Simulation summary

1. Rb2LiDyBr6 (Fm-3m): a search for other structures (r²SCAN+rVV10, from learned potentials' guesses) energy difference E(lowest other structure found) − E(crystal) -10 meV per atom
2. CaRu2B2 (I4/mmm): a search for other structures (r²SCAN, from learned potentials' guesses) energy difference E(lowest other structure found) − E(crystal) 163 meV per atom